gaseous NbF5(CO), name: carbonylpentafluoroniobium by binary-encounter-Bethe (BEB) theory on Hartree-Fock orbitals with an ωB97M-V threshold (remark: not checked against measurements; its ionization threshold is unsure; Hartree-Fock's electronic state may differ from DFT's) → peak total electron-impact ionization cross section 9.99 Å², electron energy at the peak of the ionization cross section 122 eV
gaseous WO2Cl, name: chlorodioxotungsten by binary-encounter-Bethe (BEB) theory on Hartree-Fock orbitals with an ωB97M-V threshold (remark: not checked against measurements; Hartree-Fock's electronic state may differ from DFT's) → peak total electron-impact ionization cross section 9.06 Å², electron energy at the peak of the ionization cross section 87 eV
gaseous InFBr, name: bromofluoroindium by binary-encounter-Bethe (BEB) theory on Hartree-Fock orbitals with an ωB97M-V threshold (remark: not checked against measurements) → peak total electron-impact ionization cross section 8.43 Å², electron energy at the peak of the ionization cross section 78 eV
gaseous BOF2, name: difluorooxoboron by binary-encounter-Bethe (BEB) theory on Hartree-Fock orbitals with an ωB97M-V threshold (remark: not checked against measurements) → peak total electron-impact ionization cross section 4.31 Å², electron energy at the peak of the ionization cross section 120 eV
gaseous S(OH)2, name: dihydroxosulfur by binary-encounter-Bethe (BEB) theory on Hartree-Fock orbitals with an ωB97M-V threshold (remark: not checked against measurements) → peak total electron-impact ionization cross section 6.72 Å², electron energy at the peak of the ionization cross section 84 eV
gaseous Co(CO)(NO)(N2), name: carbonyl(dinitrogen)(nitrosyl)cobalt by binary-encounter-Bethe (BEB) theory on Hartree-Fock orbitals with an ωB97M-V threshold (remark: not checked against measurements; its ionization threshold is unsure; Hartree-Fock's electronic state may differ from DFT's; spin-contaminated) → peak total electron-impact ionization cross section 10.3 Å², electron energy at the peak of the ionization cross section 104 eV
gaseous NbF5(C2H4), name: (ethylene)pentafluoroniobium by binary-encounter-Bethe (BEB) theory on Hartree-Fock orbitals with an ωB97M-V threshold (remark: not checked against measurements; Hartree-Fock's electronic state may differ from DFT's) → peak total electron-impact ionization cross section 12.0 Å², electron energy at the peak of the ionization cross section 110 eV
gaseous SnMe(OH), name: hydroxo(methyl)tin by binary-encounter-Bethe (BEB) theory on Hartree-Fock orbitals with an ωB97M-V threshold (remark: not checked against measurements) → peak total electron-impact ionization cross section 8.91 Å², electron energy at the peak of the ionization cross section 68 eV
gaseous SnFI, name: fluoroiodotin by binary-encounter-Bethe (BEB) theory on Hartree-Fock orbitals with an ωB97M-V threshold (remark: not checked against measurements) → peak total electron-impact ionization cross section 9.79 Å², electron energy at the peak of the ionization cross section 60 eV
gaseous Zn(OH)2, name: dihydroxozinc by binary-encounter-Bethe (BEB) theory on Hartree-Fock orbitals with an ωB97M-V threshold (remark: not checked against measurements) → peak total electron-impact ionization cross section 6.49 Å², electron energy at the peak of the ionization cross section 100 eV
gaseous MeNO2, name: nitromethane by binary-encounter-Bethe (BEB) theory on Hartree-Fock orbitals with an ωB97M-V threshold → peak total electron-impact ionization cross section 6.57 Å²
gaseous NbI2, name: niobium diiodide by binary-encounter-Bethe (BEB) theory on Hartree-Fock orbitals with an ωB97M-V threshold (remark: not checked against measurements; Hartree-Fock's electronic state may differ from DFT's) → peak total electron-impact ionization cross section 15.3 Å², electron energy at the peak of the ionization cross section 56 eV
gaseous AsPhCl2, name: dichloro(phenyl)arsine by binary-encounter-Bethe (BEB) theory on Hartree-Fock orbitals with an ωB97M-V threshold (remark: not checked against measurements) → peak total electron-impact ionization cross section 21.5 Å², electron energy at the peak of the ionization cross section 72 eV
gaseous ZnMe(tBu), name: (tert-butyl)(methyl)zinc by binary-encounter-Bethe (BEB) theory on Hartree-Fock orbitals with an ωB97M-V threshold (remark: not checked against measurements) → peak total electron-impact ionization cross section 16.8 Å², electron energy at the peak of the ionization cross section 76 eV
gaseous CuCl(vtms), name: chloro(vinyltrimethylsilane)copper by binary-encounter-Bethe (BEB) theory on Hartree-Fock orbitals with an ωB97M-V threshold (remark: not checked against measurements; its ionization threshold is unsure; Hartree-Fock's electronic state may differ from DFT's) → peak total electron-impact ionization cross section 21.3 Å², electron energy at the peak of the ionization cross section 80 eV
gaseous Ti(SH)4, name: tetrakis(sulfanyl)titanium by binary-encounter-Bethe (BEB) theory on Hartree-Fock orbitals with an ωB97M-V threshold (remark: not checked against measurements; Hartree-Fock's electronic state may differ from DFT's) → peak total electron-impact ionization cross section 18.6 Å², electron energy at the peak of the ionization cross section 64 eV
gaseous H2O2, name: hydrogen peroxide by binary-encounter-Bethe (BEB) theory on Hartree-Fock orbitals with an ωB97M-V threshold → peak total electron-impact ionization cross section 3.80 Å²
gaseous SiH(NH2)2, name: diamidohydridosilicon by binary-encounter-Bethe (BEB) theory on Hartree-Fock orbitals with an ωB97M-V threshold (remark: not checked against measurements) → peak total electron-impact ionization cross section 8.86 Å², electron energy at the peak of the ionization cross section 70 eV
gaseous BiBr2, name: bismuth dibromide by binary-encounter-Bethe (BEB) theory on Hartree-Fock orbitals with an ωB97M-V threshold (remark: not checked against measurements) → peak total electron-impact ionization cross section 12.8 Å², electron energy at the peak of the ionization cross section 57 eV
gaseous AlMe(NCO), name: (isocyanato)(methyl)aluminium by binary-encounter-Bethe (BEB) theory on Hartree-Fock orbitals with an ωB97M-V threshold (remark: not checked against measurements) → peak total electron-impact ionization cross section 10.0 Å², electron energy at the peak of the ionization cross section 75 eV
gaseous AlMe2Br, name: bromodimethylaluminium by binary-encounter-Bethe (BEB) theory on Hartree-Fock orbitals with an ωB97M-V threshold (remark: not checked against measurements) → peak total electron-impact ionization cross section 12.9 Å², electron energy at the peak of the ionization cross section 65 eV
gaseous BH2(NMe3), name: dihydrido(trimethylamine)boron by binary-encounter-Bethe (BEB) theory on Hartree-Fock orbitals with an ωB97M-V threshold (remark: not checked against measurements) → peak total electron-impact ionization cross section 13.6 Å², electron energy at the peak of the ionization cross section 71 eV
gaseous TeMe(NHMe), name: methyl(methylamido)tellurium by binary-encounter-Bethe (BEB) theory on Hartree-Fock orbitals with an ωB97M-V threshold (remark: not checked against measurements) → peak total electron-impact ionization cross section 13.3 Å², electron energy at the peak of the ionization cross section 66 eV
gaseous TaF5(PMe3), name: pentafluoro(trimethylphosphine)tantalum by binary-encounter-Bethe (BEB) theory on Hartree-Fock orbitals with an ωB97M-V threshold (remark: not checked against measurements; Hartree-Fock's electronic state may differ from DFT's) → peak total electron-impact ionization cross section 18.2 Å², electron energy at the peak of the ionization cross section 97 eV